Calculated properties

Compound; Symmetry; Functional; Remark; Bulk-to-shear modulus ratio; Longitudinal sound velocity [km/s]; Shear-wave speed cs [km/s]; Average elastic wave velocity vm [km/s]; Debye temperature [K]; Glass limit of κ_lat [W/m·K]
PdPtAgSb; F-43m, No. 216; r²SCAN; metallic, and in good metals electrons carry most of the heat; 6.36; 3.73; 1.34; 1.53; 176; 0.53
zavaritskite (BiOF); -; r²SCAN; -; 3.09; 3.94; 1.87; 2.11; 257; 0.72